First-principles data

tetragonal In2CuMnS4 [I-42m] by r2SCAN+rVV10 → density of states within about 0.4 eV of the Fermi level 0.343 states/eV per atom, spin polarisation near the Fermi level -45.25 %, largest spin moment on one atom 4.165 μB
Ca4Ga2Al [R-3m], (10-11) surface, 13.1 Å film by DFT (PBEsol) → density of states within about 0.2 eV of the Fermi level 0.897 states/eV per atom
trigonal LiBaAlF6(11-20) slab [P312], film thickness 10.3 Å by SCAN+rVV10 → ionization energy 8.3 eV
hexagonal BaSi2 [P6/mmm], Ca substitutional on Ba, 1/12 substitution by WC → density of states within about 0.4 eV of the Fermi level 0.541 states/eV per atom
CaAg3Ga2 [P6/mmm], neutral Ga-on-Ag antisite, 36-atom cell by DFT (PBEsol) → density of states within about 0.4 eV of the Fermi level 0.391 states/eV per atom
TaCuGe [Pnma] by DFT (PBEsol) → density of states within about 0.4 eV of the Fermi level 0.240 states/eV per atom, shear modulus (Hill average) 82.92 GPa, Young's modulus (Hill average) 217.3 GPa, Poisson's ratio (Hill average) 0.311, longitudinal speed of sound in a polycrystal 4.971 km/s, transverse speed of sound in a polycrystal 2.606 km/s
cubic ordered Zr3In0.5Al0.5 [Pm-3], Hf substitutional on Zr, 1/24 substitution by DFT (r2SCAN) → density of states within about 0.4 eV of the Fermi level 1.064 states/eV per atom
tetragonal CaB2C2 [I4/mcm] by DFT (r2SCAN) → volume 11 Å³/atom